DFT results

A neutral As vacancy (site 3 of 3) in Al₅As₃In₂P₄ [R3m] (42-atom cell, from the pure elements) was studied in r²SCAN, where its formation energy equals 2.36 eV. A neutral Sc vacancy (next to 3 P and 3 S) in P₃S₄Sc₈ [C2/m] (30-atom cell, from the pure elements) was studied in GGA-PBEsol, where its formation energy equals 3.45 eV.